compound  symmetry  case  method  remark  result
Tm-substituted Pbca Hf₀.₅Zr₀.₅O₂ (antipolar orthorhombic), Tm/(all cations) = 6.25%, compensating O vacancy site fraction = 1.56%  -  unstressed, disorder represented by a single Hf₁₅Zr₁₅Tm₂O₆₃ quasirandom cell  PBEsol  not checked against measurements  energy relative to the polar o-phase (Pca2_1) -10.6 meV per formula unit
reaction Si(CH3)2(OCH(CH2N(CH3)2)(CH3))* → Si(CH3)(OCH(CH2N(CH3)2)(CH3))* + CH3* on Ni(111)  -  -  optB88-vdW//rev-vdW-DF2  the same calculation in rev-vdW-DF2 missed its lab check  E_a from the adsorbed reactant 0.63 eV
bare AlN(10-10)  -  surface N atom (bonded to 3 Al, and to Mo of the adsorbate; level with the adsorbate-free surface's top heavy atom) beside reacted MoF6 (split into F4Mo (on Al and N) and 2 × F (on Al)), coverage 1.08 per nm²  r²SCAN on r²SCAN+rVV10 geometries  other products may be lower  ground-state partial charge on N from Bader analysis -1.85 e
MgZn₃Se₄  P-43m  Cu atom occupying a Mg lattice site, chemically ordered alloy, elemental reservoirs (Δμ_i = 0 for all species)  HSE06  not checked against measurements  defect formation energy E^f for a mid-gap Fermi level 2.43 eV; energetically most favorable charge state, Fermi level halfway between VBM and CBM -1 e; formation energy (charge +1, Fermi level at VBM) 2.82 eV; formation energy (charge 0, Fermi level at VBM) 2.88 eV; formation energy (charge -1, Fermi level at VBM) 3.75 eV